{"formula": "hexagonal BiNa3", "sg": "P63/mmc", "expt.": "formation enthalpy = -45.5 kcal/mol (hexagonal, 298 K)", "xc": "DFT-PBEsol", "E_f [eV/atom]": -0.38}